Computed values

Task: estimate the PBE0-D3(BJ)//ωB97X-D3(BJ) result for the gas-phase dissociative ionization e⁻ + FeH(CO)3 → Fe(CO)3 + H⁺ + 2 e⁻ (remark: not checked against measurements).
Answer: thermodynamic threshold (T = 0 K) 16.15 eV

Q: What does CCSD(T)//ωB97X-D3(BJ) give for the gas-phase dissociative electron attachment e⁻ + MePO3H2 → CH3PO2OH + H⁻ (parent molecule: methylphosphonic acid) (remark: not checked against measurements)?
A: The thermodynamic threshold (T = 0 K) is 4.19 eV.

Q: What does r2SCAN-D4//ωB97X-D3(BJ) give for the gas-phase dissociative electron attachment e⁻ + BMe(PH3) → B(PH3)⁻ + CH3 (remark: not checked against measurements; a ground state's spin is unsure)?
A: The thermodynamic threshold (T = 0 K) is 2.84 eV.

Task: estimate the r2SCAN-D4//ωB97X-D3(BJ) result for the gas-phase dissociative electron attachment e⁻ + MoO2(OMe)2 → MoO2(OMe) + OCH3⁻ (remark: not checked against measurements).
Answer: thermodynamic threshold (T = 0 K) 2.73 eV

Q: What does B2GP-PLYP-D3(BJ)//ωB97X-D3(BJ) give for dissociative electron attachment to gas-phase AuCl(PH3) yielding Cl⁻ and Au(PH3) (remark: not checked against measurements)?
A: The thermodynamic threshold (T = 0 K) is 0.94 eV.

Q: What does PBE0-D3(BJ)//ωB97X-D3(BJ) give for the gas-phase dissociative electron attachment e⁻ + ZrF2(NMe2)2 → ZrF(NMe2)2 + F⁻ (remark: not checked against measurements)?
A: The thermodynamic threshold (T = 0 K) is 3.32 eV.

Q: What does r2SCAN-D4//ωB97X-D3(BJ) give for the gas-phase dissociative ionization e⁻ + AlCl(OEt) → AlCl⁺ + OEt + 2 e⁻ (remark: not checked against measurements; a structure keeps a stray imaginary mode)?
A: The thermodynamic threshold (T = 0 K) is 11.88 eV.

Q: What does r2SCAN-D4//ωB97X-D3(BJ) give for the gas-phase dissociative electron attachment e⁻ + MoO2F2 → MoO2F⁻ + F (remark: not checked against measurements)?
A: The thermodynamic threshold (T = 0 K) is 3.73 eV.

Q: What does r2SCAN-D4//ωB97X-D3(BJ) give for the gas-phase dissociative electron attachment e⁻ + In(allyl)2 → In(allyl) + allyl⁻ (remark: not checked against measurements; a structure keeps a stray imaginary mode)?
A: The thermodynamic threshold (T = 0 K) is -0.13 eV.

Task: estimate the CCSD(T)//ωB97X-D3(BJ) result for the gas-phase ion-pair formation e⁻ + BuPO3H2 → CH2CH2P(O)(OH)2⁻ (rearranged) + C2H5⁺ + e⁻ (parent molecule: butylphosphonic acid) (remark: not checked against measurements).
Answer: thermodynamic threshold (T = 0 K) 8.36 eV

Task: estimate the ωB97M-V//ωB97X-D3(BJ) result for the gas-phase dissociative ionization e⁻ + AsFBr2 → AsFBr⁺ + Br + 2 e⁻ (remark: not checked against measurements).
Answer: thermodynamic threshold (T = 0 K) 11.26 eV

Task: estimate the ωB97M-V//ωB97X-D3(BJ) result for the gas-phase dissociative ionization e⁻ + RuCpH(CO)2 → RuCp(CO)2 + H⁺ + 2 e⁻ (remark: not checked against measurements).
Answer: thermodynamic threshold (T = 0 K) 16.62 eV

Q: What does CCSD(T)//ωB97X-D3(BJ) give for the gas-phase dissociative ionization e⁻ + PtOF → PtO⁺ + F + 2 e⁻ (remark: not checked against measurements; a ground state's spin is unsure)?
A: The thermodynamic threshold (T = 0 K) is 13.70 eV.

Q: What does B2GP-PLYP-D3(BJ)//ωB97X-D3(BJ) give for F⁻ formation from gaseous TiF4(AsH3) by electron-induced ion-pair dissociation, leaving TiF3(AsH3)⁺ (remark: not checked against measurements)?
A: The thermodynamic threshold (T = 0 K) is 9.44 eV.

Task: estimate the PBE0-D3(BJ)//ωB97X-D3(BJ) result for the OH⁻ + HfF3 fragmentation channel in DEA to gaseous HfF3(OH) (remark: not checked against measurements).
Answer: thermodynamic threshold (T = 0 K) 4.04 eV

Task: estimate the r2SCAN-D4//ωB97X-D3(BJ) result for the gas-phase ion-pair formation e⁻ + SiCl3(OMe) → SiCl2(OMe)⁺ + Cl⁻ + e⁻ (remark: not checked against measurements).
Answer: thermodynamic threshold (T = 0 K) 8.49 eV